Formula, System, Method, Remark, per-cell infrared absorption intensity summed over x and y in the surface plane [km/mol]
amorphous SiO2 with 4.1 OH/nm², "band of the bend of OH bonded to Si (the highest in wavenumber of 3 such; one mode per cell) at the reacting site before the step O-H* + Si(nPr)(OMe)3 → O-Si(OMe)3* + C3H8, slab model with a cell area of 1.5 nm²", PBEsol, "not checked against measurements; one small patch, and a learned potential made the glass; rough, from few k-points", 200